We ran PBEsol on H transport along the symmetric Σ13 (431)[-111] tilt grain boundary in bcc Mo (remark: the same calculation in r2SCAN missed its lab check) and found that its energy of the substitutional H above the most stable state of H there is 1.45 eV and its energy of the interstitial H above the most stable state of H there is 0.00 eV.

We ran ωB97M-V//r2SCAN+rVV10 on the ligand transfer F* + SnCl4 → Cl* + SnFCl3, which hands Cl to a top Zn atom (originally bonded to 5 F) on ZnF2 (110) (A = 1.65 nm² per surface cell) (remark: not checked against measurements) and found that its adsorption energy before reaction (negative if bound) is -1.33 eV, its reaction energy (from the separated reactants to the adsorbed products, before desorption) is -1.70 eV and its reaction energy (from the separated reactants to the separated products, in the surface's lowest form found) is 0.07 eV.